Simulation summary

BaSrMoWO8 (I-4m2) | PBE0 (remark: doubtful: it includes the strain energy of another functional's geometry) | mixing energy relative to BaSrMo2O8 and BaSrW2O8 in the I-4m2 structure: -1.177 meV atom⁻¹